Computed values

Hᵢ–V(Hf) in hafnon (hafnium silicate) (charge 0, spin 1/2, about C1 symmetry, nucleus: O with 1 Si at 1.61 Å and 2 Hf at 2.13 to 2.27 Å, 2.73 Å from the atom with the most spin) was studied in PBEsol on HSE06 geometries (remark: this charge is never the stable one; the sign means little, as η is near 1), where its quadrupole coupling eQVzz/h of ¹⁷O equals -2.15 MHz.
Within ωB97M-V/SMD//B3LYP-D4, the first transition state in the aqueous cleavage of the Si-O bond of Si(OH)3-OSiH3 (a cluster model of SiO2) by OH⁻ (3 further explicit waters, etchant at 1 mol/L, associative path; at this point: Si-O forms and H transfer) is found to have a Si-O Wiberg bond order (bond to the leaving group) of 0.64, an intrinsic atomic orbital charge on the central Si of 1.88 e, an intrinsic atomic orbital charge on the leaving O of -1.03 e and a Si-O Wiberg bond order (forming bond) of 0.23.
Within r2SCAN+rVV10//rev-vdW-DF2, the reaction Ni(EtCp)* + O* → Ni(cyclo[C(CHCH3)CHCHCHCH])* + OH* on Ni(111) (remark: the same calculation in rev-vdW-DF2 missed its lab check; the barrier may be too low, as DFT didn't follow the whole path) is found to have an activation barrier from the separately adsorbed reactants of 0.79 eV.
Within HSE06 on r2SCAN+rVV10 geometries, layered hexagonal (held flat) Ga0.75Sc0.25N with Lu on 2.08% of the cation sites (stress-free, one quasi-random Ga35Sc12LuN48 cell) (remark: not checked against measurements) is found to have an energy relative to the wurtzite phase of 264.6 meV per formula unit.
HfO₂:(Sc,F) in the polar Pca2₁ phase, 6.25% cation-site Sc and 3.12% anion-site F (zero stress, one Hf₃₀Sc₂O₆₂F₂ SQS supercell, coherent switching path through the t-phase) was studied in DFT-LDA (remark: not checked against measurements), where its switching barrier equals 79.6 meV per formula unit, its energy of the reversed state relative to the start, with the dopants left in place equals 6.6 meV per formula unit and its spontaneous polarization (half the charge switched along c) equals 54.0 μC/cm².
the reaction Rh(acac)3* → Rh(CH3C(O)CHC(CH2)O)(acac)2* + H* on Rh(111) precovered with 7.6 H per nm² (1.57 nm² cell, acac: acetylacetonate) was studied in harmonic transition-state theory on rev-vdW-DF2 (remark: this method missed its lab check on clean surfaces' barriers; any barrier to entering the layer is left out; may be too fast, as any rise to the separated fragments isn't counted), where its log10 of the reaction probability per collision from the gas (300 °C, if the layer doesn't block it) equals 0.0.
Within r2SCAN+rVV10, monoclinic (P21/c) HfO2 with Ti on 6.25% of the cation sites (clamped to the polar phase's (111) plane at +3% biaxial strain, in its own lowest orientation, one quasi-random Hf30Ti2O64 cell) (remark: not checked against measurements) is found to have an energy relative to the polar Pca21 film of -46.6 meV per formula unit.
Within RPBE on rescaled rev-vdW-DF2 geometries, atomic O on the Ru(10-10) surface (1.4 O atoms/nm², most stable site) (remark: the same calculation in rev-vdW-DF2 missed its lab check on pure metals) is found to have an adsorption energy (O taken from gaseous H2O minus H2, negative if exothermic) of -0.07 eV.
Within HSE06 ΔSCF on r2SCAN geometries, Oᵢ–Oᵢ in ordered Hf₀.₅Zr₀.₅O₂ (space group Pc, no. 7) (polar orthorhombic phase, Hf and Zr in alternate (001) planes, charge 0, on the O site with 2 Zr at 2.04 to 2.16 Å and 1 Hf at 2.13 Å, atom: Zr with 8 O at 2.03 to 2.31 Å, 2.1 Å from the defect) (remark: such values missed their lab check, which had only other elements) is found to have a core-level Zr 3d binding-energy shift (relative to the perfect crystal) of -0.12 eV.
Hᵢ in polar orthorhombic zirconia (Δμ_i = 0 for all elements, relative to the elemental phases) was studied in hybrid DFT (HSE06) (remark: a lower state may be missing; not checked against measurements), where its formation energy with Fermi level in mid gap equals 0.02 eV, its most stable charge with Fermi level in mid gap equals 1 e, its formation energy with Fermi level at valence band top (charge +1) equals -2.74 eV and its formation energy with Fermi level at valence band top (charge -1) equals 5.23 eV.
Within transition-state theory on r2SCAN+rVV10, trimethylaluminium adsorbed on a full inhibitor layer of bis(dimethylamino)dimethylsilane (bound by SiMe2(NMe2)2 + H* → SiC4H12N* + C2H7N; 1.8 per nm²), less one molecule per cell, on amorphous Al2O3 with 7.2 OH per nm² (1.11 nm² cell) (remark: not checked against measurements; one patch of a glass that a learned potential made; the slab has a lower form; with estimated vibrations) is found to have a Arrhenius activation energy of molecular desorption (250 °C) of 1.77 eV, a log10 of the prefactor of molecular desorption in s⁻¹ (250 °C) of 19.5, a log10 of the rate constant of molecular desorption in s⁻¹ (150 °C) of -1.6, a log10 of the rate constant of molecular desorption in s⁻¹ (250 °C) of 2.5 and a log10 of the rate constant of molecular desorption in s⁻¹ (350 °C) of 5.2.
Within r2SCAN+rVV10, initially bare α-quartz SiO2(0001), closed by siloxane bridges, after replacing 7.0 O per nm² by 2 Cl each (1.44 nm² cell) (remark: a rebuilt layer, which a real surface needn't reach) is found to have a mean Bader charge (added Cl bonded to 1 Si) of -0.77 e and a mean Cl-Si bond length (added Cl bonded to 1 Si) of 2.019 Å.